Simulation summary

* Nb2Ti3C5 (C2/m), neutral Nb-on-Ti antisite (site 1 of 2), 30-atom cell: DFT-r2SCAN density of states within about 0.4 eV of the Fermi energy 0.288 states/eV per atom
* HfZrCTe (P6$_{3}$mc, No. 186), neutral H in an interstitial position, supercell of 32 atoms: MS-PBEl density of states within about 0.4 eV of the Fermi energy 0.273 states/eV per atom
* Rh$_{4}$CuNiAl$_{6}$ (C2/m, No. 12): r2SCAN+rVV10 (remark: doubtful: the cells may differ in a second way, such as a distortion that only some of them made, so their differences needn't come from the stated change) density of states within about 0.4 eV of the Fermi energy 0.369 states/eV per atom
* NaMo6Se8 (R-3): r2SCAN+D3(BJ)-ATM density of states within about 0.4 eV of the Fermi energy 0.471 states/eV per atom
* YPd$_{6}$Sb$_{4}$ (P$\bar{6}$m2, No. 187), neutral Sb vacancy (6-fold site), supercell of 33 atoms: DFT-HSE06 density of states within about 0.4 eV of the Fermi energy 0.365 states/eV per atom
* TiCu2Al (Fm-3m), Ge substituting for Al, 1 in 8: r2SCAN+SOC density of states within about 0.4 eV of the Fermi energy 0.438 states/eV per atom
* Fe$_{5}$Co$_{3}$B$_{8}$ (Cm, No. 8), substitutional Pd on the Co site (site 1 of 2), on 1 of 6 sublattice sites: DFT-PBEsol density of states within about 0.4 eV of the Fermi energy 0.714 states/eV per atom, spin polarization near the Fermi level -54.55 %, total spin moment m$_{s}$ of the cell 9.572 μB, largest atomic spin magnetic moment 1.229 μB
* CoCuO3 (R-3), Fe substituting for Co, 1 in 8: BEEF-vdW density of states within about 0.4 eV of the Fermi energy 0.785 states/eV per atom, spin polarization near the Fermi level 1.31 %, largest atomic spin magnetic moment 1.860 μB
* Sr$_{2}$CuO$_{3}$ (Immm, No. 71), substitutional H on the O site (next to 2 Cu), x_H = 3.7%: DFT-PBEsol density of states within about 0.4 eV of the Fermi energy 0.146 states/eV per atom
* MnCo2Ge (Fm-3m), Pt substituting for Ge, 1 in 8: DFT-PBEsol density of states within about 0.4 eV of the Fermi energy 0.593 states/eV per atom, spin polarization near the Fermi level 39.45 %, total spin moment m$_{s}$ of the cell 37 μB, largest atomic spin magnetic moment 2.955 μB
* Sr$_{3}$ZrFe$_{2}$O$_{9}$ (P$\bar{3}$m1, No. 164), substitutional Mn on the Fe site, on 1 of 6 sublattice sites: r2SCAN+rVV10 density of states within about 0.4 eV of the Fermi energy 0.072 states/eV per atom, spin polarization near the Fermi level 65.01 %, total spin moment m$_{s}$ of the cell 23 μB, largest atomic spin magnetic moment 3.580 μB
* Sc3Ni7P4 (C2/m): HSEsol density of states within about 0.4 eV of the Fermi energy 0.414 states/eV per atom
* ZrMn6GaSn5 (P-6m2), neutral Sn vacancy (site 1 of 4), 39-atom cell: DFT-r2SCAN density of states within about 0.4 eV of the Fermi energy 0.621 states/eV per atom, spin polarization near the Fermi level -36.27 %, largest atomic spin magnetic moment 3.828 μB
* rock-salt HfN (Fm-3m), Ce substituting for Hf, 1 in 16: DFT-r2SCAN density of states within about 0.4 eV of the Fermi energy 0.336 states/eV per atom
* MnCoSb (Fm-3m), Ge substituting for Sb (site 1 of 2), 1 in 8: DFT-r2SCAN density of states within about 0.4 eV of the Fermi energy 0.430 states/eV per atom, spin polarization near the Fermi level 15.26 %, total spin moment m$_{s}$ of the cell 34.84 μB, largest atomic spin magnetic moment 3.886 μB
* Sr$_{2}$RhPt$_{3}$Si$_{4}$ (P$\bar{4}$m2, No. 115), neutral Pt vacancy (4-fold site), supercell of 30 atoms: DFT-PBEsol density of states within about 0.4 eV of the Fermi energy 0.479 states/eV per atom
* LaZnIn (P6$_{3}$mc, No. 186), substitutional Sn on the In site, on 1 of 8 sublattice sites: DFT-HSE06 density of states within about 0.4 eV of the Fermi energy 0.318 states/eV per atom
* Fe$_{6}$B$_{2}$Si (Immm, No. 71): SOGGA density of states within about 0.4 eV of the Fermi energy 0.910 states/eV per atom, spin polarization near the Fermi level -32.26 %, largest atomic spin magnetic moment 2.032 μB
* Pt$_{4}$Cu$_{3}$Sn (I4/mmm, No. 139), neutral N in an interstitial position, supercell of 32 atoms: DFT-HSE06 density of states within about 0.4 eV of the Fermi energy 0.276 states/eV per atom
* Ti$_{4}$In$_{3}$ (P6$_{3}$/m, No. 176): r2SCAN+D3(BJ)-ATM density of states within about 0.4 eV of the Fermi energy 0.938 states/eV per atom
* CuGa$_{4}$Al (I4/mcm, No. 140), substitutional Sn on the Al site, on 1 of 4 sublattice sites: DFT-PBEsol density of states within about 0.4 eV of the Fermi energy 0.347 states/eV per atom
* ZrPtIn (F$\bar{4}$3m, No. 216), neutral In vacancy, supercell of 24 atoms: DFT-PBEsol density of states within about 0.4 eV of the Fermi energy 1.117 states/eV per atom
* Cr3Si-type Mo$_{3}$Al, substitutional Co on the Mo site, x_Co = 4.17%: r2SCAN+rVV10 density of states within about 0.4 eV of the Fermi energy 0.514 states/eV per atom
* rock-salt ScS (Fm-3m): DFT-r2SCAN density of states within about 0.4 eV of the Fermi energy 0.506 states/eV per atom